1. Au₄Mg₂SiGeS₆Se₂ (No. 8): SG4 (remark: doubtful: it relaxed to a cell whose proportions differ from the given one's by over 8%) ΔH_mix relative to Au₂MgSiS₃Se (Cm) and Au₂MgGeS₃Se (Cm) 0.582 meV/atom
2. magnesium hafnate (No. 148), neutral Hf interstitial (Hfᵢ), 40-atom cell: AK13 total magnetic moment per cell 2 μB, max. atomic spin moment ms 1.067 μB
3. rock-salt gallium nitride, Au at the Ga position (Au_Ga), 1 in 16: GAM calculated E_gap (HOMO-LUMO) 0.000 eV
4. In₄AlN₅ (No. 8), neutral N vacancy (V_N) (site 1 of 5), 30-atom cell, from the pure elements: HSE06 hybrid DFT (remark: doubtful: it includes the strain energy of another functional's geometry) defect formation enthalpy ΔHf 2.33 eV